Simulation summary

cleavage of SiH4* into SiH3* + H* on a CoSi2(111) slab terminated by Si and pre-covered by 6.3 CH2CHCH2 per nm², slab area 1.12 × 10⁻¹⁴ cm² per cell / harmonic transition-state theory on r²SCAN+rVV10//rev-vdW-DF2 (remark: the same calculation in rev-vdW-DF2 missed its lab check on clean surfaces' barriers; the surface itself rearranges; the barrier may be too high, as the path starts above the reactants' lowest state; the layer rearranges into a higher form than its reference, and a lower one may exist; the search may have missed a lower arrangement of the layer; the barrier may be too low, as DFT didn't follow the whole path) / decadic logarithm of the forward rate coefficient in s⁻¹ at 200 °C -14.2 / decadic logarithm of the forward rate coefficient in s⁻¹ at 300 °C -9.8 / decadic logarithm of the forward rate coefficient in s⁻¹ at 400 °C -6.7
alpha-quartz SiO2, Sn_Si-S_O, ground-state structure at each charge state q / DD-r²SCAN (remark: not checked against measurements) / lowest eigenvalue of the elastic dipole tensor in charge state 0 (positive for lattice expansion) 3.5 eV / intermediate principal elastic dipole component, charge 0 (sign convention: positive = expansive) 8.7 eV / highest principal component of the elastic dipole tensor, P_max (charge state 0, positive for expansion of the host) 14.5 eV
PtSSe/SnS2 stack with the upper layer slid 1/6 of the long diagonal away from AbC CaB stacking, PtSSe uppermost in S-Pt-Se order from the bottom, commensurate cell strained to a common lattice, A/B/C lettering from the lowest plane up, upper case for anions, AbC AbC at a shift of 1/3 / r²SCAN+rVV10 (remark: not checked against measurements) / E − E(AbC AbC) 59.54 meV per unit cell / perpendicular distance between facing atomic planes of neighbouring layers 3.410 Å / change in electrostatic potential from the bottom vacuum to the top vacuum 643.2 mV
H3O⁺-assisted hydrolysis of the W–N bond of WO2(OH)-NHWO2OH (a model cluster for the oxidized tungsten nitride surface) in water, 1 M etchant, +3 explicit H2O, hydrolytic cleavage / PBE0-D3(BJ)/SMD//B3LYP-D4 (remark: this method missed its lab check; includes the metal's uptake of water; the metal may hold too few waters; forms with a further bridge, which can be much lower, were left out) / ΔG of the reactant complex vs. separated reactants (25 °C) -21.0 kJ/mol / relative Gibbs free energy of the W–N cleavage TS at 25 °C (separated reactants = 0) 16.4 kJ/mol / ΔG of the product complex vs. separated reactants (25 °C) -71.7 kJ/mol
bare GaAs(110) surface, surface As atom (bonded to 3 Ga, and to Al of the adsorbate; 0.2 Å below the adsorbate-free surface's top heavy atom) beside intact adsorbed AlMe3, at a coverage of 0.74/nm² / HSE06 ΔSCF on r²SCAN+rVV10 geometries (remark: its lab check passed, but had no case like this; its calibration, in a metal, may not carry over) / As 3d5/2 BE (vs. E_vac of the adsorbate-free surface, one-point calibration to experiment) 45.98 eV
a Ge dangling bond (backed by two Si and one Ge) with added OH near the interface of SiO2 on relaxed Si0.5Ge0.5(001), 0.9 Å into the Si0.5Ge0.5 from interface 1 / HSE06 (remark: one site in one model; one charge is only metastable; a lower structure may be missing; the passivant also bonds to other atoms; its rebonding leaves an atom further out short of a bond; this method missed its lab check) / Et − Ev (+2/+1), Si0.5Ge0.5 -0.27 eV / Et − Ev (+2/0), Si0.5Ge0.5 -0.41 eV / Et − Ev (+1/0), Si0.5Ge0.5 -0.55 eV
wurtzite GaN in P63mc, As on N's site next to interstitial H, charge 0, spin 1/2, about Cs symmetry, nucleus: N with 4 Ga at 1.93 to 1.95 Å, 4.75 Å from the atom with the most spin, mean of 2 alike / HSE06 (remark: this charge is never the stable one) / net p-electron spin within the atom's projector augmented-wave sphere 0.005 electrons
c-In2O3, Te_O, charge +1, spin 1/2, about C1 symmetry, nucleus: In with 6 O at 2.16 to 2.21 Å, 5.2 Å from the atom with the most spin / DD-PBE0 on HSE06 geometries (remark: this charge is never the stable one; the isotropic part lacks core polarization) / ¹¹⁵In isotropic hyperfine constant 46.5 MHz / axial hyperfine parameter b for indium-115 (with A∥ = a + 2b) 1.53 MHz
monoclinic HfO2 in P21/c, Mn on Hf's site, charge -2, 5 unpaired electrons, no free-carrier scattering, 1e20 defects/cm³ / r²SCAN + T-matrix and Boltzmann transport (remark: this method missed its lab check on dopants that give free carriers; leaves out scattering by the defect's spin or reorientation; the host's anharmonic force constants fit less well than usual) / mode-averaged phonon scattering rate at 1.5 THz due solely to defect-induced mass disorder 0.51 ns⁻¹ / mode-averaged phonon scattering rate at 2 THz due solely to defect-induced mass disorder 1.6 ns⁻¹ / mode-averaged phonon scattering rate at 3 THz due solely to defect-induced mass disorder 10 ns⁻¹ / mode-averaged phonon scattering rate at 4 THz due solely to defect-induced mass disorder 34 ns⁻¹ / mode-averaged phonon scattering rate at 6 THz due solely to defect-induced mass disorder 48 ns⁻¹ / mode-averaged phonon scattering rate at 8 THz due solely to defect-induced mass disorder 31 ns⁻¹
surface-hydroxylated α-Al2O3(0001) with bridge-bonded OH at an areal density of 15.3 nm⁻², gain peak (mostly the scissor of CH2 bonded to C and Si) in the infrared difference spectrum (after less before, reacting groups only, field normal to the surface, 20 cm-1 line width) of the step O-H* + Si(nPr)Cl3 → O-Si(nPr)Cl2* + HCl, computational cell 1.4 nm² in area / r²SCAN+rVV10 (remark: such values missed their lab check in r2SCAN+rVV10; the product may have lower forms) / harmonic normal-mode frequency 1439 cm^-1
RhSi in #62, interstitial P (P_i) diffusion, in its stable configuration P displaces Si and occupies its site, along [010], where diffusion is fastest / PBEsol + harmonic transition-state theory on rescaled r²SCAN geometries and vibrations (remark: not checked against measurements; the lowest interstitial has a host atom off its site, which may take a high barrier to reach; in the undisturbed crystal it would dissolve less, bind to vacancies more strongly and perhaps move faster; one saddle of the network is mostly a move of host atoms, with an assumed prefactor; one hop wasn't confirmed by a DFT saddle, so a barrier may be higher; most of the impurity would be trapped at vacancies, so a measured diffusivity would be lower; reaching this path from the most stable site may cost more) / log₁₀ D (D in m²/s) at 100 °C -18.5 / log₁₀ D (D in m²/s) at 400 °C -13.6 / log₁₀ D (D in m²/s) at 800 °C -11.3 / Arrhenius activation energy Ea of diffusion at 400 °C 0.80 eV / log₁₀[D₀/(m² s⁻¹)] at 400 °C -7.6
isolated Au(ads) at step B (triangular microfacet) of Hf(0001) / transition-state theory on RPBE with PBEsol's prefactor (remark: the same calculation in r2SCAN+rVV10 missed its lab check on barriers) / per-path rate constant for adatom hopping on the terrace at 25 °C 1e+09 s⁻¹ / per-path rate constant for adatom hopping on the terrace at 100 °C 4.3e+09 s⁻¹ / per-path rate constant for adatom hopping on the terrace at 250 °C 2.2e+10 s⁻¹ / per-path rate constant for adatom hopping on the terrace at 400 °C 5.5e+10 s⁻¹
gas-phase ligand exchange Rh(EtCp)(CO)2 + Al(CH3)3 → Rh(CH3)(CO)2 + Al(EtCp)(CH3)2 / transition-state theory with Eckart tunneling on ωB97M-V//ωB97X-D3(BJ) (remark: not checked against measurements; one step's saddle wasn't found in DFT) / log10 k at 100 °C (high-pressure limit, k in cm³ molecule⁻¹ s⁻¹) -29.8 / log10 k at 200 °C (high-pressure limit, k in cm³ molecule⁻¹ s⁻¹) -25.9 / log10 k at 300 °C (high-pressure limit, k in cm³ molecule⁻¹ s⁻¹) -24.0 / log10 k at 400 °C (high-pressure limit, k in cm³ molecule⁻¹ s⁻¹) -22.7
gaseous Mo(CO)5(PH3), name: pentacarbonyl(phosphine)molybdenum / B2GP-PLYP-D3(BJ)//ωB97X-D3(BJ) (remark: not checked against measurements) / EA (adiabatic, anion made up of loosely associated fragments) 0.47 eV / vertical detachment energy of the anion (weakly bound fragments) 1.99 eV
Al0.75Sc0.25N (wurtzite), O content 6.25% of anion sites, compensating cation vacancies 2.08% of cation sites, Al35Sc12N45O3 SQS (one configuration), (0001) film strained biaxially by -1%, homogeneous +P to -P or reverse switching through the layered hexagonal structure / PBEsol (remark: not checked against measurements) / ΔEsw (switching barrier) 308.8 meV per formula unit / reaction energy of polarization switching, E_final − E_initial, without dopant rearrangement 9.3 meV per formula unit
TiSi in #62, mode I cleavage on (011), FeB prototype, lattice setting b < c < a, cleavage between planes spaced 0.62 Å, both surfaces ending in Si / r2SCAN / broken-bond density 34.9 per nm² / longitudinal modulus along the plane normal 288 GPa
buckled-dimer Si0.5Ge0.5(100)p(2×2) surface without adsorbates, C atom (in C2H6Ga; bonded to 3 H and Ga; one of 2 alike) of reacted GaMe3 (split into C2H6Ga (on Ge) and CH3 (on Si)), at a coverage of 0.82/nm² / PBEsol ΔSCF on r²SCAN+rVV10 geometries (remark: its lab check passed, but had no case like this; one random arrangement of the alloy; other products may be lower) / C 1s BE (vs. E_vac of the adsorbate-free surface, one-point calibration to experiment) 288.79 eV
supported Sn2 cluster on the bare (10-10) facet of ZnO in the wurtzite (B4) structure, lowest-energy structure found, unreacted with the surface / rev-vdW-DF2 (remark: the same calculation in r2SCAN+rVV10 missed its lab check; the program warned about an electronic state) / per-atom atomization energy of the supported cluster, to free atoms and the bare surface 2.92 eV
amorphous Ga2O3, reaction Ga-O + HBr → Ga-Br + H-O of one molecule with one Ga-O bond, at one 1.84 Å bond picked as typical, with the attacked Ga bonded to 4 O, and the leaving O to 3 Ga at angles of 114° and 114° to the bond / rev-vdW-DF2 on r²SCAN+rVV10 geometries (remark: the same calculation in r2SCAN+rVV10 missed its lab check on reaction energies; a learned potential made the glass; other bonds change too; the search is unsure in glasses with a metal; the molecule falls apart with no barrier; the attacked bond doesn't fully break; includes a lasting rearrangement of the glass) / reaction energy relative to the gas-phase molecule and the pristine glass (negative = exothermic) 1.44 eV
4H-SiC, V_Si-As_Si, ground-state structure at each charge state q / DD-r²SCAN (remark: the spin is unsure; not checked against measurements) / minimum eigenvalue of the elastic dipole tensor P(q = -1), electron chemical potential at the VBM (positive for a defect that expands the host) 4.3 eV / middle eigenvalue of the elastic dipole tensor, charge state -1, EF at the valence band maximum (positive for lattice expansion) 5.7 eV / largest eigenvalue of the defect force-dipole tensor at charge -1, with the Fermi level at the valence band edge (positive when the defect expands the lattice) 11.6 eV
vapor-phase reaction of (acetylacetonato)(1,5-cyclooctadiene)rhodium with CH3OH yielding RhH(CH3O)(acac)(cod), acac: acetylacetonate, cod: 1,5-cyclooctadiene / PBE0-D3(BJ)//ωB97X-D3(BJ) (remark: the same calculation in ωB97M-V missed its lab check on activation energies) / activation enthalpy at 298 K relative to the separated reactants on the singlet surface 159.9 kJ/mol
Zr(N(CH3)2)2Cp adsorbed on Al-terminated D023-ZrAl3(110) / rev-vdW-DF2 (remark: this method missed its lab check) / reaction energy to form it from solid zirconium and gaseous CH4, NH3 and H2 5.12 eV
amorphous In-Ga mixed oxide with a molar In-to-Ga ratio of 2:1, O atom (bonded to 3 In and 1 Ga at 1.81 to 2.63 Å), pristine structure from quench run 3 / LAK on r²SCAN geometries (remark: such values missed their lab check; a learned potential made the glass) / C_Q(¹⁷O) 2.91 MHz
sphalerite ZnTe, V_Zn, net magnetization 0 μB (q = 0), 1 μB (q = -1) / HSE06 (remark: the spin is unsure) / (0/-1) defect level above the top of the valence band 0.29 eV / (0/-1) defect level below the bottom of the conduction band 1.96 eV